Calculated properties

Co [Fm-3m], adsorbed atomic O on the (111) surface, unreconstructed, with the B step (close-packed, with a triangular microfacet), on the vicinal (332) surface with terraces 11.3 Å wide, one O per 7.3 Å of step, with O in the terrace's middle, in an fcc hollow, bonded to 3 Co of the terrace / PBEsol / O magnetic moment 0.1 μB